* NiSi (Pnma), added Ru atom, having taken the site of one Ni, which it pushed off: DFT (r2SCAN) Bader charge on Ru -1.18 e, local magnetic moment on Ru 0 μ_B, trace of the relaxation volume tensor 18.1 Å³, minimum Ru-Si distance 2.31 Å, minimum Ru-Ni distance 2.66 Å
* bare Ru(0001), surface Ru atom (bonded to H and 9 Ru; level with the adsorbate-free surface's top heavy atom) beside intact adsorbed SiH2(NHtBu)2, coverage 0.63 per nm²: r2SCAN on r2SCAN+rVV10 geometries (remark: at best metastable, as a reacted form is lower) ground-state QTAIM charge of Ru -0.02 e, Bader charge on core-ionised Ru, counting the hole's positive charge -0.28 e
* Ru atom inserted into amorphous GeO2, q = +3, ensemble mean over amorphous models, lowest-energy site in each: DFT (r2SCAN) (remark: a learned potential made the glass) Bader charge on the Ru atom 1.59 e, total magnetic moment 2 μ_B
* β-Si3N4(0001) (6.0 NH2/nm², 6.0 NH/nm²), Ru atom (in a molecule with no bond to the surface; bonded to 10 C) of intact adsorbed (2,4-dimethylpentadienyl)(ethylcyclopentadienyl)ruthenium, coverage = 0.67/nm2: r2SCAN on r2SCAN+rVV10 geometries ground-state QTAIM charge of Ru 0.66 e, Bader charge on core-ionised Ru, counting the hole's positive charge 0.39 e, Bader electrons gained by the adsorbate upon core-hole creation (overestimates the charge transfer) 0.06
* bare, unpassivated (100) MgO, Ru atom (in a molecule with no bond to the surface; bonded to 10 C) of intact adsorbed Ru(EtCp)2, coverage = 0.71/nm2: r2SCAN on r2SCAN+rVV10 geometries ground-state QTAIM charge of Ru 0.58 e, Bader charge on core-ionised Ru, counting the hole's positive charge 0.37 e, Bader electrons gained by the adsorbate upon core-hole creation (overestimates the charge transfer) 0.07